Simulation summary

MgGaF3 (space group R3m) was studied in DD-r²SCANH with spin-orbit coupling, where its E_g^dir − E_g (DD-r2SCANH) equals 0.27 eV.

Tc3Mo3InSe8 (space group R3) was studied in DD-r²SCANH with spin-orbit coupling, where its E_g^dir − E_g (DD-r2SCANH) equals 0.08 eV.

Within DD-r²SCANH with spin-orbit coupling, W2Na2O7 (space group Cmc21) is found to have an E_g^dir − E_g (DD-r2SCANH) of 0.27 eV.

WO3 (space group P212121) was studied in DD-r²SCANH with spin-orbit coupling, where its E_g^dir − E_g (DD-r2SCANH) equals 0.00 eV.

MgKRbCl4 (space group Pnma) was studied in DD-r²SCANH with spin-orbit coupling, where its E_g^dir − E_g (DD-r2SCANH) equals 0.02 eV.

Within DD-r²SCANH with spin-orbit coupling, Mg2SeS (space group P-4m2) is found to have an E_g^dir − E_g (DD-r2SCANH) of 0.00 eV.

Within DD-r²SCANH with spin-orbit coupling, TaRbTeO6 (space group Imma) is found to have an E_g^dir − E_g (DD-r2SCANH) of 0.46 eV.

Within DD-r²SCANH with spin-orbit coupling, chalcopyrite CuBS2 is found to have an E_g^dir − E_g (DD-r2SCANH) of 0.00 eV.

Within DD-r²SCANH with spin-orbit coupling, WAl2O6 (space group P42/mnm) is found to have an E_g^dir − E_g (DD-r2SCANH) of 0.00 eV.

AgAsS2 (space group Cc) was studied in DD-r²SCANH with spin-orbit coupling, where its E_g^dir − E_g (DD-r2SCANH) equals 0.41 eV.

Within DD-r²SCANH with spin-orbit coupling, W3Mg3Si4O10S6F2 (space group P-1) is found to have an E_g^dir − E_g (DD-r2SCANH) of 0.47 eV.

AuCl (space group P3221) was studied in DD-r²SCANH with spin-orbit coupling, where its E_g^dir − E_g (DD-r2SCANH) equals 0.18 eV.

Zn2GeSe4 (space group I-42m) was studied in DD-r²SCANH with spin-orbit coupling, where its E_g^dir − E_g (DD-r2SCANH) equals 0.00 eV.

Within DD-r²SCANH with spin-orbit coupling, WScMgLiN4 (space group Pc) is found to have an E_g^dir − E_g (DD-r2SCANH) of 0.40 eV.

GaZn2CuS4 (space group P2221) was studied in DD-r²SCANH with spin-orbit coupling, where its E_g^dir − E_g (DD-r2SCANH) equals 0.00 eV.

Within DD-r²SCANH with spin-orbit coupling, Al2BeSe4 (space group I-4) is found to have an E_g^dir − E_g (DD-r2SCANH) of 0.00 eV.

(C2H6)(CH4)(HCl)2(PBrF2) (space group P1) was studied in DD-r²SCANH with spin-orbit coupling, where its E_g^dir − E_g (DD-r2SCANH) equals 0.03 eV.

Within DD-r²SCANH, BeMgS2 (space group Pca21) is found to have an E_g^dir − E_g (DD-r2SCANH) of 0.00 eV.

Within DD-r²SCANH with spin-orbit coupling, GaPSe2S2 (space group C2) is found to have an E_g^dir − E_g (DD-r2SCANH) of 0.31 eV.

NbGaMg2O6 (space group R3) was studied in DD-r²SCANH with spin-orbit coupling, where its E_g^dir − E_g (DD-r2SCANH) equals 0.01 eV.

AlMgF5 (space group C2/c) was studied in DD-r²SCANH, where its E_g^dir − E_g (DD-r2SCANH) equals 0.00 eV.

Within DD-r²SCANH with spin-orbit coupling, InSi2P (space group Pmn21) is found to have an E_g^dir − E_g (DD-r2SCANH) of 0.09 eV.

ZnNa2SiSe4 (space group I-42m) was studied in DD-r²SCANH with spin-orbit coupling, where its E_g^dir − E_g (DD-r2SCANH) equals 0.00 eV.

RhNaS2 (space group R-3m) was studied in DD-r²SCANH with spin-orbit coupling, where its E_g^dir − E_g (DD-r2SCANH) equals 0.16 eV.

Zn2SiSe4 (space group I-4) was studied in DD-r²SCANH with spin-orbit coupling, where its E_g^dir − E_g (DD-r2SCANH) equals 0.00 eV.

Within DD-r²SCANH with spin-orbit coupling, NaK2SbSeS3 (space group Cmc21) is found to have an E_g^dir − E_g (DD-r2SCANH) of 0.00 eV.

Within DD-r²SCANH with spin-orbit coupling, zircon-type HfSiO4 is found to have an E_g^dir − E_g (DD-r2SCANH) of 0.40 eV.

Cs3CuSiTe3Se (space group Cm) was studied in DD-r²SCANH with spin-orbit coupling, where its E_g^dir − E_g (DD-r2SCANH) equals 0.01 eV.

wurtzite AgBr was studied in DD-r²SCANH with spin-orbit coupling, where its E_g^dir − E_g (DD-r2SCANH) equals 0.00 eV.

ReSmCs2N4 (space group P21/m) was studied in DD-r²SCANH (remark: 4f levels left out), where its E_g^dir − E_g (DD-r2SCANH) equals 0.14 eV.

In2TlI3 (space group P-3m1) was studied in DD-r²SCANH with spin-orbit coupling, where its E_g^dir − E_g (DD-r2SCANH) equals 0.26 eV.

Within DD-r²SCANH with spin-orbit coupling, HgZnO2 (space group I-4m2) is found to have an E_g^dir − E_g (DD-r2SCANH) of 0.67 eV.